Simulation summary

crystal & space group & case & method & remark & work function [eV] \\
\hline
Ga₂ZnPt₂ & P4/mbm & (100)-oriented surface, 3.5 Å slab & r2SCAN & - & 4.58 \\
PdZrHfMg & P4mm & (110)-oriented surface, 9.2 Å slab & r2SCAN & - & 3.88 \\
Au₅Ta & P6̄2m & (101̄0)-oriented surface, 17.1 Å slab & HSE06 & - & 5.21 \\
Sc₅GeTe₄ & I4/m & (100)-oriented surface, 13.7 Å slab & r²SCAN+D3(BJ)-ATM+SOC & - & 3.19 \\
Pd₂PtY₃Mg₃ & P6̄2m & (101̄0)-oriented surface, 12.6 Å slab & r2SCAN & - & 3.10 \\
LaAs₂ & P2₁/c & (010)-oriented surface, 13.7 Å slab & PBEsol & doubtful & 3.47 \\
Zn₂YBaGe₂ & P3̄m1 & (112̄0)-oriented surface, 4.2 Å slab & PBEsol & - & 3.37 \\
ordered InP₀.₅Sb₀.₅ & P2₁/m & (010)-oriented surface, 11.0 Å slab & WC & - & 4.14 \\
CuAg₂Mg & I4/mmm & (100)-oriented surface, 6.0 Å slab & HSE03 & - & 4.10 \\
Y₆As₅Bi & C2/m & (010)-oriented surface, 18.6 Å slab & optB88-vdW & - & 3.89 \\
Pt₄Rh₄Mo & I4/mmm & (100)-oriented surface, 4.1 Å slab & r2SCAN & - & 5.27 \\
InSb2Se & - & neutral Se-on-In antisite in a sheet, 36-atom cell & r2SCAN & doubtful & 5.51 \\
Pt₃Sc₂Ca & P4/mmm & (101)-oriented surface, 12.4 Å slab & PBEsol & - & 3.51 \\
Ni₂TaTe₃ & - & substitutional Pd impurity at the Ni site (9-fold site) in a sheet, 1 out of 12 & r2SCAN & doubtful: the result may have an error that comes from the set-up or the analysis & 4.66 \\
La2GaTe & R-3m & (11-20) surface, 6.5 Å film & r²SCAN+SOC & - & 2.72 \\
Al₂Ca₃Si₂ & Immm & (010)-oriented surface, 6.7 Å slab & HSE06 & - & 3.47 \\
Hf6CN5 & Cmmm & (010) surface, 20.4 Å film & PBEsol & - & 2.34 \\
AlPdMg₄ & I422 & (100)-oriented surface, 10.1 Å slab & LDA & - & 3.74 \\
Cu₂SrAsSb & P4/nmm & (100)-oriented surface, 4.4 Å slab & PBEsol & - & 3.91 \\
AlAg₂ & P4/nmm & (100)-oriented surface, 8.6 Å slab & WC & - & 4.23 \\
Ga₃Nb₄Ta & I4/mcm & (101)-oriented surface, 11.3 Å slab & GAM & - & 3.90 \\
MgZrRh & Pnma & (100) surface, 11.1 Å film & PBEsol & - & 3.78 \\
Cu₂AgCa₂ & C2/c & (010)-oriented surface, 11.1 Å slab & HSE06 & - & 3.09 \\
HfTiSe2Te2 & Cm & sheet, 2 layers & rVV10 & - & 5.13 \\
Al₂Pt₃ & P6₃/mmc & (0001)-oriented surface, 19.4 Å slab & HSE12 & - & 4.82 \\
Sn₂CuSr & Cmcm & (001)-oriented surface, 6.8 Å slab & PBEsol & - & 4.03 \\
Ba₃Ge₄ & Immm & (100)-oriented surface, 8.5 Å slab & HSE06 & - & 2.72 \\
MgPt2Al & P4/mmm & (110) surface, 6.1 Å film & r²SCAN+SOC & - & 4.45 \\
ZnCu₂Y & Pnma & (100)-oriented surface, 6.8 Å slab & HSE06 & - & 4.13 \\
Ru2CoNi2Al3 & R3m & (11-20) surface, 4.1 Å film & HSE06 & - & 4.63 \\
Al₂Cu₂Ag₃ & R3m & (112̄0)-oriented surface, 4.2 Å slab & r²SCAN+SOC & - & 4.51 \\
Ba2CuZn & R3m & (11-20) surface, 6.7 Å film & PBEsol & - & 2.56 \\